gallium phosphide (GaP), missing phosphorus atom next to gallium-site zinc (v_P–Zn_Ga), in its lowest form at each charge; DFT-r2SCAN (remark: not checked against measurements); lowest principal value of the elastic dipole tensor for q = +2, E_F = E_VBM (positive = expansive) 7.5 eV; middle eigenvalue of the elastic dipole tensor, charge state +2, E_F at the valence band maximum (positive for lattice expansion) 10.2 eV; largest elastic dipole eigenvalue at charge +2, Fermi energy at the valence-band maximum (positive if the lattice expands) 10.2 eV
baddeleyite-type hafnium oxide, hafnium-site tantalum next to hafnium-site indium (Ta_Hf–In_Hf), in its lowest form at each charge; HSEsol (remark: not checked against measurements); lowest principal elastic dipole moment at charge 0 (positive sign: defect expands the lattice) -2.8 eV; second-largest principal component of the elastic dipole tensor for charge state 0 (positive if the defect expands the lattice) -2.0 eV; maximum eigenvalue of the elastic dipole tensor P_ij for q = 0 (positive = expansive) 0.5 eV
zinc-blende ZnS (space group F-43m), zinc-site cobalt (Co_Zn), in its lowest form at each charge; DFT-r2SCAN (remark: not checked against measurements); lowest principal value of the elastic dipole tensor for q = -1, E_F = E_VBM (positive = expansive) -2.9 eV; middle eigenvalue of the elastic dipole tensor, charge state -1, E_F at the valence band maximum (positive for lattice expansion) -2.9 eV; largest elastic dipole eigenvalue at charge -1, Fermi energy at the valence-band maximum (positive if the lattice expands) -1.1 eV
4H-silicon carbide (space group P63mc), silicon-site vanadium next to a carbon-on-silicon antisite defect, in its lowest form at each charge; DD-r²SCAN (remark: not checked against measurements); lowest principal elastic dipole moment at charge 0 (positive sign: defect expands the lattice) -12.8 eV; second-largest principal component of the elastic dipole tensor for charge state 0 (positive if the defect expands the lattice) -9.8 eV; maximum eigenvalue of the elastic dipole tensor P_ij for q = 0 (positive = expansive) -5.1 eV
monoclinic zirconia (space group P21/c), zirconium-site scandium next to zirconium-site magnesium (Sc_Zr–Mg_Zr), in its lowest form at each charge; DD-r²SCAN (remark: the pair may not be bound; not checked against measurements); lowest principal value of the elastic dipole tensor for q = -3, E_F = E_VBM (positive = expansive) -3.5 eV; middle eigenvalue of the elastic dipole tensor, charge state -3, E_F at the valence band maximum (positive for lattice expansion) -0.9 eV; largest elastic dipole eigenvalue at charge -3, Fermi energy at the valence-band maximum (positive if the lattice expands) 11.6 eV
monoclinic gallium oxide, gallium-site zinc next to gallium-site beryllium (Zn_Ga–Be_Ga), in its lowest form at each charge; DFT-HSE06 (remark: the pair may not be bound; not checked against measurements); lowest principal value of the elastic dipole tensor for q = -2, E_F = E_VBM (positive = expansive) -3.7 eV; middle eigenvalue of the elastic dipole tensor, charge state -2, E_F at the valence band maximum (positive for lattice expansion) -3.3 eV; largest elastic dipole eigenvalue at charge -2, Fermi energy at the valence-band maximum (positive if the lattice expands) -1.2 eV
ordered Hf0.5Zr0.5O2 (space group Pc), oxygen-site nitrogen next to hafnium-site lanthanum (N_O–La_Hf), an ordered alloy, in its lowest form at each charge; DFT-r2SCAN (remark: the pair may not be bound; not checked against measurements); lowest principal value of the elastic dipole tensor for q = -2, E_F = E_VBM (positive = expansive) 18.0 eV; middle eigenvalue of the elastic dipole tensor, charge state -2, E_F at the valence band maximum (positive for lattice expansion) 26.1 eV; largest elastic dipole eigenvalue at charge -2, Fermi energy at the valence-band maximum (positive if the lattice expands) 32.1 eV
alpha-quartz silica, silicon-site magnesium next to silicon-site magnesium (Mg_Si–Mg_Si), in its lowest form at each charge; HSEsol (remark: the supercell may bias an open shell's anisotropy; depends on the cell's size; not checked against measurements); lowest principal value of the elastic dipole tensor for q = -1, E_F = E_VBM (positive = expansive) -2.8 eV; middle eigenvalue of the elastic dipole tensor, charge state -1, E_F at the valence band maximum (positive for lattice expansion) 6.9 eV; largest elastic dipole eigenvalue at charge -1, Fermi energy at the valence-band maximum (positive if the lattice expands) 13.9 eV
magnesium oxide (MgO), magnesium-site lithium next to magnesium-site lithium (Li_Mg–Li_Mg), in its lowest form at each charge; DFT-HSE06 (remark: the pair may not be bound; not checked against measurements); lowest principal value of the elastic dipole tensor for q = -2, E_F = E_VBM (positive = expansive) 2.2 eV; middle eigenvalue of the elastic dipole tensor, charge state -2, E_F at the valence band maximum (positive for lattice expansion) 2.6 eV; largest elastic dipole eigenvalue at charge -2, Fermi energy at the valence-band maximum (positive if the lattice expands) 2.6 eV
silicon (Si), substitutional platinum dopant next to a substitutional boron dopant (Pt_Si–B_Si), in its lowest form at each charge; DFT-HSE06; lowest principal value of the elastic dipole tensor for q = +1, E_F = E_VBM (positive = expansive) -12.0 eV; middle eigenvalue of the elastic dipole tensor, charge state +1, E_F at the valence band maximum (positive for lattice expansion) -12.0 eV; largest elastic dipole eigenvalue at charge +1, Fermi energy at the valence-band maximum (positive if the lattice expands) -11.4 eV
aluminum (Al), substitutional sulfur dopant (S_Al); DFT-r2SCAN (remark: the same calculation in PBEsol missed its lab check); lowest eigenvalue of the elastic dipole tensor (positive for lattice expansion) 2.5 eV; median of the three elastic dipole tensor eigenvalues (positive when the crystal tends to expand) 4.6 eV; maximum eigenvalue of the elastic dipole tensor P_ij (positive = expansive) 4.6 eV
aluminum nitride (AlN), aluminum-site titanium next to aluminum-site hafnium (Ti_Al–Hf_Al), in its lowest form at each charge; DD-r²SCAN (remark: the spin is unsure; not checked against measurements); lowest principal value of the elastic dipole tensor for q = -1, E_F = E_VBM (positive = expansive) 14.5 eV; middle eigenvalue of the elastic dipole tensor, charge state -1, E_F at the valence band maximum (positive for lattice expansion) 24.5 eV; largest elastic dipole eigenvalue at charge -1, Fermi energy at the valence-band maximum (positive if the lattice expands) 31.1 eV
zinc selenide (ZnSe), interstitial hydrogen next to a missing selenium atom (H_i–v_Se), in its lowest form at each charge; DFT-HSE06 (remark: not checked against measurements); lowest principal value of the elastic dipole tensor for q = +1, E_F = E_VBM (positive = expansive) -4.0 eV; middle eigenvalue of the elastic dipole tensor, charge state +1, E_F at the valence band maximum (positive for lattice expansion) 2.6 eV; largest elastic dipole eigenvalue at charge +1, Fermi energy at the valence-band maximum (positive if the lattice expands) 3.4 eV
rhombohedral perovskite lanthanum aluminate, interstitial hydrogen next to aluminum-site hafnium (H_i–Hf_Al), in its lowest form at each charge; DD-r²SCAN (remark: rough, as the host's stress is far from linear; not checked against measurements); lowest principal elastic dipole moment at charge 0 (positive sign: defect expands the lattice) 16.2 eV; second-largest principal component of the elastic dipole tensor for charge state 0 (positive if the defect expands the lattice) 25.2 eV; maximum eigenvalue of the elastic dipole tensor P_ij for q = 0 (positive = expansive) 38.6 eV
gallium arsenide (GaAs), missing arsenic atom next to gallium-site beryllium (v_As–Be_Ga), in its lowest form at each charge; DD-r²SCAN; lowest principal value of the elastic dipole tensor for q = +2, E_F = E_VBM (positive = expansive) 4.5 eV; middle eigenvalue of the elastic dipole tensor, charge state +2, E_F at the valence band maximum (positive for lattice expansion) 4.5 eV; largest elastic dipole eigenvalue at charge +2, Fermi energy at the valence-band maximum (positive if the lattice expands) 5.7 eV
B1 titanium carbide, titanium-site beryllium (Be_Ti); RPBE (remark: not checked against measurements); lowest eigenvalue of the elastic dipole tensor (positive for lattice expansion) -2.6 eV; median of the three elastic dipole tensor eigenvalues (positive when the crystal tends to expand) -2.6 eV; maximum eigenvalue of the elastic dipole tensor P_ij (positive = expansive) -0.5 eV
alpha-Al2O3 (space group R-3c), Cl on O's site next to Zr on Al's site, in its lowest form at each charge; DD-r²SCAN (remark: the supercell may bias an open shell's anisotropy; not checked against measurements); lowest principal value of the elastic dipole tensor for q = +1, E_F = E_VBM (positive = expansive) 29.9 eV; middle eigenvalue of the elastic dipole tensor, charge state +1, E_F at the valence band maximum (positive for lattice expansion) 39.5 eV; largest elastic dipole eigenvalue at charge +1, Fermi energy at the valence-band maximum (positive if the lattice expands) 45.7 eV
α-quartz germanium dioxide (space group P3121), interstitial gold (Au_i), in the lowest form on its migration path; DFT-r2SCAN (remark: a rival form or path lies close; not checked against measurements); lowest principal value of the elastic dipole tensor for q = +1, E_F = E_VBM (positive = expansive) 3.5 eV; middle eigenvalue of the elastic dipole tensor, charge state +1, E_F at the valence band maximum (positive for lattice expansion) 4.6 eV; largest elastic dipole eigenvalue at charge +1, Fermi energy at the valence-band maximum (positive if the lattice expands) 7.6 eV
beta-silicon nitride, silicon-site titanium next to silicon-site magnesium (Ti_Si–Mg_Si), in its lowest form at each charge; DFT-r2SCAN (remark: not checked against measurements); lowest principal value of the elastic dipole tensor for q = -2, E_F = E_VBM (positive = expansive) 20.9 eV; middle eigenvalue of the elastic dipole tensor, charge state -2, E_F at the valence band maximum (positive for lattice expansion) 25.0 eV; largest elastic dipole eigenvalue at charge -2, Fermi energy at the valence-band maximum (positive if the lattice expands) 36.3 eV
ZrSiO4 (space group I41/amd), interstitial Mn, in the lowest form on its migration path; DFT-r2SCAN (remark: the supercell may bias an open shell's anisotropy; not checked against measurements); lowest principal elastic dipole moment at charge 0 (positive sign: defect expands the lattice) 12.3 eV; second-largest principal component of the elastic dipole tensor for charge state 0 (positive if the defect expands the lattice) 17.9 eV; maximum eigenvalue of the elastic dipole tensor P_ij for q = 0 (positive = expansive) 21.4 eV
BN (space group F-43m), Si on B's site next to a vacancy of N, in its lowest form at each charge; DD-r²SCAN (remark: not checked against measurements); lowest principal value of the elastic dipole tensor for q = +1, E_F = E_VBM (positive = expansive) -6.7 eV; middle eigenvalue of the elastic dipole tensor, charge state +1, E_F at the valence band maximum (positive for lattice expansion) 15.6 eV; largest elastic dipole eigenvalue at charge +1, Fermi energy at the valence-band maximum (positive if the lattice expands) 19.8 eV
c-indium oxide, indium-site zinc next to indium-site molybdenum (Zn_In–Mo_In), in its lowest form at each charge; DD-r²SCAN (remark: the supercell may bias an open shell's anisotropy; not checked against measurements); lowest principal value of the elastic dipole tensor for q = +1, E_F = E_VBM (positive = expansive) -8.7 eV; middle eigenvalue of the elastic dipole tensor, charge state +1, E_F at the valence band maximum (positive for lattice expansion) -6.6 eV; largest elastic dipole eigenvalue at charge +1, Fermi energy at the valence-band maximum (positive if the lattice expands) -5.7 eV
zinc-blende GaSb (space group F-43m), Ga on Sb's site next to Ga on Sb's site, in its lowest form at each charge; DD-r²SCAN (remark: not checked against measurements); lowest principal value of the elastic dipole tensor for q = -2, E_F = E_VBM (positive = expansive) -15.2 eV; middle eigenvalue of the elastic dipole tensor, charge state -2, E_F at the valence band maximum (positive for lattice expansion) -2.1 eV; largest elastic dipole eigenvalue at charge -2, Fermi energy at the valence-band maximum (positive if the lattice expands) -1.2 eV
wurtzite ZnO (space group P63mc), vanadium (V, which isn't a vacancy) on Zn's site, in its lowest form at each charge; DD-r²SCAN (remark: not checked against measurements); lowest principal value of the elastic dipole tensor for q = +1, E_F = E_VBM (positive = expansive) 1.5 eV; middle eigenvalue of the elastic dipole tensor, charge state +1, E_F at the valence band maximum (positive for lattice expansion) 3.5 eV; largest elastic dipole eigenvalue at charge +1, Fermi energy at the valence-band maximum (positive if the lattice expands) 3.5 eV